* the reaction CH3C(CH)CC(CH2)CH3* → CH3C(CH)CC(CH)CH3* + H* on Ru(10-11): RPBE//rev-vdW-DF2 (remark: not checked against measurements) surface reaction energy ΔE, each adsorbate in its own cell -0.41 eV
* a free-standing (011) film of 8 cation layers cut from polar orthorhombic (Pca21) HfO2, polar axis c, at -1.5% biaxial strain, with 1 × (OH⁻ added on the positive face and H⁺ added on the negative face) per 36 Å² cell: r2SCAN+rVV10 (remark: not checked against measurements) ⟨d_M–O⟩ for μ_2-O at the negative polar surface 2.04 Å, mean Bader charge q_B of oxygen with 2 cation neighbours at the negatively polarised face -1.31 e, ⟨d_M–O⟩ for μ_3-O at the negative polar surface 2.10 Å, mean Bader charge q_B of oxygen with 3 cation neighbours at the negatively polarised face -1.31 e, ⟨d(M–OH)⟩ for μ_2-OH on the P− face 2.18 Å, mean atoms-in-molecules (AIM) charge of OH shared by 2 cations on the negatively poled face -0.71 e
* gas-phase TS for protolytic formation of Rh(NH2NH)(CO)2 from RhCl(CO)2 and N2H4 with release of HCl, step 1 of 2 along the singlet reaction coordinate: ωB97X-D3(BJ) magnitude of the imaginary wavenumber 63 1/cm, chlorine–hydrogen interatomic distance for the additional bond joining the reactants 2.11 Å, Mayer bond order of the additional Cl–H bond between the two reactants 0.19, net charge of the first reactant fragment from Hirshfeld population analysis -0.32 e
* β-Si3N4, H interstitial, BTE-RTA, T = 300 K, q = -1, n_def = 1e20 cm⁻³, carrier-phonon scattering not included: r2SCAN + T-matrix and Boltzmann transport (remark: this method missed its lab check on dopants that give free carriers; the defect's scattering is probably a little low; this method makes the pure crystal's conductivity far too high) cut-off frequency below which phonon modes account for 50% of the lattice heat conduction 4.1 THz, Λ_ph at 50% cumulative κ_ph 340 nm